Simulation summary

[r2SCAN+U+rVV10] InSn2VCl8 [P-1, no. 2]: m*_DOS (electrons) = 4.2 m₀, electron effective density of states (Nc) at 300 K = 2.2e+20 per cm³, spacing of the two lowest conduction bands in the spin channel of the CBM = 1.25 eV, opposite-spin CB edge relative to the overall CB minimum = 1.26 eV, hole mass = 3.2 m₀, m*_DOS,h = 5.0 m₀
[r2SCAN+rVV10] KAs4O6At [P6/mmm]: m*_DOS (electrons) = 0.46 m₀, electron effective density of states (Nc) at 300 K = 7.8e+18 per cm³, splitting between the lowest and second-lowest conduction bands = 0.08 eV, hole mass = 0.85 m₀, m*_DOS,h = 2.1 m₀, effective density of states in the valence band at 300 K = 7.7e+19 per cm³